ordered inverse spinel zinc orthostannate (space group No. 91), tungsten interstitial defect (Wᵢ) | r2SCAN (remark: the guest may have taken a host atom's site; this charge state isn't settled) | distance from the W atom to its nearest neighbour, O (charge +6): 1.83 Å | distance from the W atom to its nearest neighbour, O (charge +5): 1.90 Å | distance from the W atom to its nearest neighbour, O (charge +4): 1.96 Å